La3Ag2Ga9 in Immm by DFT (r2SCAN) => first-neighbor distance r(Ga–Ga) 2.56 Å, distance between the nearest silver and gallium atoms 2.66 Å, distance between the nearest lanthanum and gallium atoms 3.21 Å
Ga5Bi in Cmmm, No. 65 by DFT (r2SCAN) => first-neighbor distance r(Ga–Ga) 2.66 Å, distance between the nearest gallium and bismuth atoms 3.12 Å
Sc5Zn2Sb in I4/mcm, No. 140 by DFT (r2SCAN) => distance between the nearest scandium and zinc atoms 2.80 Å, distance between the nearest scandium and antimony atoms 3.01 Å
Mg3CdO4 in Pmmm by DFT (r2SCAN) => distance between the nearest magnesium and oxygen atoms 2.06 Å, distance between the nearest cadmium and oxygen atoms 2.19 Å
Mg3Cu4Zn2 in C2/m, No. 12 by DFT (r2SCAN) => distance between the nearest copper and zinc atoms 2.45 Å, distance between the nearest magnesium and copper atoms 2.88 Å
PuPt2In7 in I4/mmm, No. 139 by DFT (r2SCAN) => distance between the nearest platinum and indium atoms 2.76 Å, distance between the nearest plutonium and indium atoms 3.20 Å
HoCrO4 in I41/a, No. 88 by r2SCAN+U => distance between the nearest chromium and oxygen atoms 1.71 Å, distance between the nearest holmium and oxygen atoms 2.31 Å
RbKHI3 in Cmcm by r2SCAN+rVV10 => distance between the nearest hydrogen and iodine atoms 1.92 Å, distance between the nearest potassium and iodine atoms 3.32 Å, distance between the nearest rubidium and iodine atoms 3.51 Å
ScMgZrIn in Pmmm, No. 47 by DFT (r2SCAN) => distance between the nearest scandium and magnesium atoms 3.14 Å, distance between the nearest zirconium and indium atoms 3.14 Å
Ag3UBr2F6 in C2/m by r2SCAN+U => distance between the nearest uranium and fluorine atoms 2.08 Å, distance between the nearest silver and bromine atoms 2.57 Å, distance between the nearest silver and fluorine atoms 2.60 Å
Rb3PO4·7H2O in P21, No. 4 by DFT (r2SCAN) => distance between the nearest hydrogen and oxygen atoms 0.97 Å, distance between the nearest phosphorus and oxygen atoms 1.54 Å, distance between the nearest rubidium and oxygen atoms 2.80 Å
Ti2NiZn in Pmma, No. 51 by DFT (r2SCAN) => distance between the nearest titanium and nickel atoms 2.55 Å, distance between the nearest titanium and zinc atoms 2.70 Å
Ag2HgAuCl6 in P1, No. 1 by r2SCAN+rVV10 => distance between the nearest mercury and chlorine atoms 2.38 Å, distance between the nearest gold and chlorine atoms 2.42 Å, distance between the nearest silver and chlorine atoms 2.58 Å
V12GaSn3 in Pmmm, No. 47 by DFT (r2SCAN) => first-neighbor distance r(V–V) 2.39 Å, distance between the nearest vanadium and gallium atoms 2.70 Å, distance between the nearest vanadium and tin atoms 2.77 Å
Cs3NaAg2Bi2 in Pm, No. 6 by r2SCAN+rVV10 => distance between the nearest silver and bismuth atoms 2.76 Å, distance between the nearest sodium and bismuth atoms 3.52 Å, distance between the nearest cesium and bismuth atoms 3.65 Å, distance between the nearest cesium and sodium atoms 3.82 Å, distance between the nearest cesium and silver atoms 3.84 Å
Na6PdAu2 in R-3m, No. 166 by DFT (r2SCAN) => distance between the nearest palladium and gold atoms 2.67 Å, distance between the nearest sodium and gold atoms 2.89 Å, distance between the nearest sodium and palladium atoms 3.01 Å
KAgCu2Te2 in C2/m by r2SCAN+rVV10 => first-neighbor distance r(Cu–Cu) 2.54 Å, distance between the nearest copper and tellurium atoms 2.59 Å, distance between the nearest silver and copper atoms 2.68 Å, distance between the nearest potassium and tellurium atoms 3.53 Å
Sc3Mn3Ge2Si in P-62m, No. 189 by DFT (r2SCAN) => distance between the nearest manganese and silicon atoms 2.52 Å, distance between the nearest manganese and germanium atoms 2.61 Å, distance between the nearest scandium and silicon atoms 2.79 Å
ZrNi5 in P6/mmm, No. 191 by DFT (r2SCAN) => first-neighbor distance r(Ni–Ni) 2.35 Å, distance between the nearest zirconium and nickel atoms 2.72 Å
Yb4Mn2Sn5 in C2/m, No. 12 by DFT (r2SCAN) => distance between the nearest manganese and tin atoms 2.74 Å, first-neighbor distance r(Sn–Sn) 2.83 Å, distance between the nearest ytterbium and tin atoms 3.13 Å
SrInBi in Pnma, No. 62 by r2SCAN+rVV10 => first-neighbor distance r(In–In) 2.86 Å, distance between the nearest indium and bismuth atoms 2.96 Å, distance between the nearest strontium and bismuth atoms 3.39 Å
La8Bi4SbTe3 in R-3m, No. 166 by r2SCAN+rVV10 => distance between the nearest lanthanum and antimony atoms 3.25 Å, distance between the nearest lanthanum and bismuth atoms 3.26 Å, distance between the nearest lanthanum and tellurium atoms 3.29 Å
AuSbSe2 in R-3m, No. 166 by r2SCAN+rVV10 => distance between the nearest gold and selenium atoms 2.39 Å, distance between the nearest antimony and selenium atoms 2.86 Å
Y2Ag2Sn3 in Cmcm, No. 63 by DFT (r2SCAN) => distance between the nearest silver and tin atoms 2.75 Å, distance between the nearest yttrium and silver atoms 3.19 Å, distance between the nearest yttrium and tin atoms 3.23 Å
Y5Co5Al in Cmcm, No. 63 by DFT (r2SCAN) => first-neighbor distance r(Co–Co) 2.24 Å, distance between the nearest cobalt and aluminum atoms 2.52 Å, distance between the nearest yttrium and cobalt atoms 2.87 Å
Cs3Ag2VCl9 in P-3m1, No. 164 by r2SCAN+U+rVV10 => distance between the nearest vanadium and chlorine atoms 2.40 Å, distance between the nearest silver and chlorine atoms 2.55 Å, distance between the nearest cesium and chlorine atoms 3.58 Å
Rb2Pa2UTe6 in C2/m, No. 12 by r2SCAN+rVV10 => distance between the nearest protactinium and tellurium atoms 3.11 Å, distance between the nearest uranium and tellurium atoms 3.15 Å, distance between the nearest rubidium and tellurium atoms 3.62 Å
Zr2Ni4Al3 in Cmce by DFT (r2SCAN) => distance between the nearest nickel and aluminum atoms 2.37 Å, distance between the nearest zirconium and nickel atoms 2.73 Å
CsCeScS5 in Cmcm, No. 63 by r2SCAN+rVV10 => first-neighbor distance r(S–S) 2.08 Å, distance between the nearest scandium and sulfur atoms 2.56 Å, distance between the nearest cerium and sulfur atoms 2.77 Å, distance between the nearest cesium and sulfur atoms 3.50 Å
Sr3CaY3Te8 in R-3m, No. 166 by r2SCAN+rVV10 => distance between the nearest yttrium and tellurium atoms 3.08 Å, distance between the nearest calcium and tellurium atoms 3.18 Å, distance between the nearest strontium and tellurium atoms 3.27 Å
InMo6Te6 in C2/m, No. 12 by r2SCAN+rVV10 => first-neighbor distance r(Mo–Mo) 2.62 Å, distance between the nearest molybdenum and tellurium atoms 2.79 Å, distance between the nearest indium and tellurium atoms 3.19 Å
LaCu4P3 in P4/mmm, No. 123 by DFT (r2SCAN) => distance between the nearest copper and phosphorus atoms 2.33 Å, distance between the nearest lanthanum and phosphorus atoms 3.14 Å